First-principles data

HSE06 predicts that a C atom occupying an Al lattice site in w-AlN (net spin moment: 1 μB for charge -2, 0 μB for charge -3, metastable defect configuration for charge -2) (remark: one charge is never the lowest (negative U); such barriers missed their lab check, and real ones can be far lower) has a classical electron capture barrier at charge -2 from the configuration coordinate diagram of 0.00 eV and an Eb (Marcus), electron capture, q = -2 of 0.00 eV.
r2SCAN on HSE06 geometries gives the complex formed by a substitutional Mg impurity and a substitutional Si impurity in diamond (C) (q = -1, S = 1/2, approximate Cs symmetry) a total carbon spin population of 0.96 electrons, a total magnesium spin population of 0.02 electrons and a total silicon spin population of 0.01 electrons.
r2SCAN+rVV10//rev-vdW-DF2 predicts that the reaction PtCl2(CO)2* → PtCl2(CO)* + CO* on Si-terminated PtSi(011) (axes b < a < c) precovered with 17.7 Pt per nm² (periodic surface cell of 1.58 square nanometres) (remark: the same calculation in rev-vdW-DF2 missed its lab check on clean surfaces' barriers; the surface itself rearranges; an adsorbed state may be short-lived) has an activation energy (Ea) relative to the adsorbed reactant state of 0.00 eV.
RPBE on rescaled r2SCAN geometries gives a free-standing 0.46 nm thick (10-10) film of Al3Ir in P63/mmc (4 atomic layers, both faces Al-terminated, 300 K, current along [0001]) (remark: not checked against measurements; partly reconstructed from the ideal cut) a ballistic Landauer conductance per unit width at μ − EF = -0.2 eV of 2.62 G₀/nm, a ballistic Landauer conductance per unit width at μ − EF = -0.1 eV of 3.12 G₀/nm, a ballistic Landauer conductance per unit width at μ − EF = +0.1 eV of 4.37 G₀/nm and a ballistic Landauer conductance per unit width at μ − EF = +0.2 eV of 4.19 G₀/nm.
HISS predicts that the complex formed by a Mg atom occupying a Hf lattice site and the O vacancy in ordered Hf0.5Zr0.5O2 in Pc (O site, CN = 2 Hf + 2 Zr, ⟨d⟩ = 2.19 Å, M = 1 μB (q = -1) and 0 μB (q = -2), metastable geometry for q = -1) has a configuration-coordinate difference ΔQ between the q = -1 and q = -2 equilibrium geometries of 2.43 amu^½ Å and a ΔR_max between charge states -1 and -2 of 0.11 Å.
r2SCAN+rVV10 gives a C atom (bonded to 3 H and N; one of 8 alike) of intact adsorbed Ti(NMe2)4 on clean W(110) (adsorbed at a surface density of 0.88 × 10¹⁴ per cm²) (remark: at best metastable, as a reacted form is lower) a d_min(C–H) of 1.09 Å, a distance from C to its farthest bonded H neighbor of 1.10 Å, a d(C–N) of 1.45 Å and a z coordinate relative to the highest non-hydrogen atom of the slab without adsorbate of 5.2 Å.
r2SCAN gives a Zn atom (bonded to 4 O; to 5 O without the defect; 2.51 Å from the defect) at interstitial H (charge -1; as a hydroxyl; nearest metals Zn at 2.5 Å, In at 2.5 Å, Zn at 2.5 Å, In at 2.6 Å and Zn at 2.6 Å) in amorphous InGaZnO4 quenched at 3 K/ps (remark: such values missed their lab check; a learned potential made the glass; it may ionize in a larger cell; metals trap two of the electrons, and in HSE06 such forms are almost never as stable as charge +1; includes a lasting rearrangement of the glass) a ⁶⁷Zn quadrupole coupling constant (C_Q) of -30.1 MHz and a ηQ of 0.44.
harmonic transition-state theory on r2SCAN+rVV10//rev-vdW-DF2 gives surface I-transfer reaction between Al(N(CH3)2)3* and CuI* yielding Al(N(CH3)2)3I* and Cu* on Al/Cu-terminated η2-CuAl(001) (b < c < a) (remark: the same calculation in rev-vdW-DF2 missed its lab check on barriers; the barrier may be too low, as DFT didn't follow the whole path) a log10 of the forward rate constant in s⁻¹ at 200 °C, per site at unit coverages of -2.5, a log10 of the forward rate constant in s⁻¹ at 300 °C, per site at unit coverages of 0.0, a log10 of the forward rate constant in s⁻¹ at 400 °C, per site at unit coverages of 1.8 and a log10 of the reverse rate coefficient in s⁻¹ per surface site at 300 °C, for unit coverages of the reacting species of 6.4.
HSE06 ΔSCF predicts that an Al atom (bonded to 4 O at 1.71 to 1.81 Å; 2.5 Å from the defect's centre; 0.7 Å into the amorphous Al2O3 from the interface) at an O vacancy (charge +2; 1.9 Å into the amorphous Al2O3 from the interface) in a stack of amorphous Al2O3 on cubic bixbyite In2O3(001) (remark: atoms' shifts narrowly missed their lab check; one small model of the interface; includes a wider rearrangement of the stack; the frozen core made Al's shifts 12% off in test molecules) has an Al 2p chemical shift relative to the same atom in the absence of the defect of 0.58 eV.
RPBE predicts that Zn migration in bulk Ir (remark: the same calculation in r2SCAN missed its lab check) has a Qd, including any defect formation of 3.88 eV.
optB88-vdW//rev-vdW-DF2 gives the reaction SiH4* → SiH3* + H* on Ni/Si-terminated NiSi(111) with 1.9 dmap (1-dimethylamino-2-propoxide) per nm² preadsorbed (1.54 nm² cell, dmap: 1-dimethylamino-2-propoxide) (remark: not checked against measurements; an adsorbed state may be short-lived; the layer rearranges into a lower form than its reference; the layer has a lower arrangement that the search missed) a reaction energy relative to isolated adsorbed species, without coadsorbate interactions of -1.12 eV.
HSE06 gives the complex formed by a La atom occupying a Zr lattice site and H in an interstitial position in baddeleyite (ZrO2) (charge +1, spin 1/2, about C1 symmetry, nucleus: La with 7 O at 2.29 to 2.45 Å and 1 H at 2.86 Å, part of the defect, 2.35 Å from the atom with the most spin) (remark: a lower, rearranged state exists; the isotropic part lacks core polarization) a smallest-magnitude principal value of the HFC tensor A(¹³⁹La) of 82.3 MHz, a principal ¹³⁹La hyperfine coupling of second-largest magnitude of 82.9 MHz and a ¹³⁹La A-tensor principal component (largest in magnitude) of 202 MHz.